Computed values

Formula; Space group; Case; Method; Result
triclinic Nb5S2; P-1, no. 2; neutral interstitial carbon (C_{i}), 28-atom host supercell; PBEsol; density of states within about 0.4 eV of the Fermi energy 0.692 states/eV per atom
cubic Mg4N4V; P-43m, no. 215; carbon substitutional on nitrogen (C_{N}), 12.5% C-doped; PBEsol; "density of states within about 0.4 eV of the Fermi energy 0.261 states/eV per atom; spin polarization P close to the Fermi level 56.62 %; total spin magnetic moment of the cell 1 Bohr magnetons; largest local spin magnetic moment μ_spin 0.883 Bohr magnetons"
rock-salt SSc; -; yttrium substitutional on scandium (YSc), 1 of 27 replaced; SG4; density of states within about 0.4 eV of the Fermi energy 0.517 states/eV per atom
rhombohedral Co2IrSc4; R-3m, no. 166; zinc substitutional on cobalt (ZnCo), 1 of 8 replaced; r2SCAN; density of states within about 0.4 eV of the Fermi energy 0.559 states/eV per atom
orthorhombic Ni2YZn; Pmma, no. 51; palladium substitutional on nickel (PdNi) (11-fold site), 25% Pd-doped; HSE06; density of states within about 0.4 eV of the Fermi energy 0.472 states/eV per atom
MgTiPdIn; P4mm; Co substituting for Pd, 12.5% Co; HSE06; density of states within about 0.4 eV of the Fermi energy 0.476 states/eV per atom
monoclinic PdS6Ta2; C2/m, no. 12; tellurium substitutional on sulfur (TeS) (site 2 of 3), 1 of 18 replaced; r2SCAN+D3(BJ); density of states within about 0.4 eV of the Fermi energy 0.103 states/eV per atom
tetragonal Pt2Si; I4/mmm, no. 139; zinc substitutional on platinum (ZnPt), 3.12% Zn-doped; r2SCAN; density of states within about 0.4 eV of the Fermi energy 0.284 states/eV per atom
tetragonal ordered Mg2.5Zn0.5Ga2; P4/mmm, no. 123; -; HSEsol; density of states within about 0.4 eV of the Fermi energy 0.308 states/eV per atom
SrMgZnGe2; I-4m2; -; HSE06; density of states within about 0.4 eV of the Fermi energy 0.228 states/eV per atom
paramontroseite O2V; Pnma, no. 62; ruthenium substitutional on vanadium (Ru_{V}), 25% Ru-doped; PBEsol+U+SOC; "density of states within about 0.4 eV of the Fermi energy 0.387 states/eV per atom; total spin magnetic moment of the cell 2.956 Bohr magnetons; largest local spin magnetic moment μ_spin 1.162 Bohr magnetons; maximum absolute m_orb over all atomic sites 0.051 Bohr magnetons"
CrMn3S6; R-3; neutral F interstitial, 30-atom cell; r2SCAN; "density of states within about 0.4 eV of the Fermi energy 0.421 states/eV per atom; spin polarization P close to the Fermi level 44.35 %; total spin magnetic moment of the cell 25.23 Bohr magnetons; largest local spin magnetic moment μ_spin 3.569 Bohr magnetons"
Sr2Pt4Al3Si; C222; -; PBEsol; density of states within about 0.4 eV of the Fermi energy 0.512 states/eV per atom
B2 PdCu; Pm-3m; Pt substituting for Pd, 1 in 16; PBEsol; density of states within about 0.4 eV of the Fermi energy 1.124 states/eV per atom
rhombohedral Ag3BaTe3; R-3, no. 148; -; r2SCAN+SOC; density of states within about 0.4 eV of the Fermi energy 0.548 states/eV per atom
Co8Ge; I4/mmm; neutral H interstitial, 27-atom cell; r2SCAN; "density of states within about 0.4 eV of the Fermi energy 0.793 states/eV per atom; spin polarization P close to the Fermi level -64.55 %; total spin magnetic moment of the cell 41.87 Bohr magnetons; largest local spin magnetic moment μ_spin 1.891 Bohr magnetons"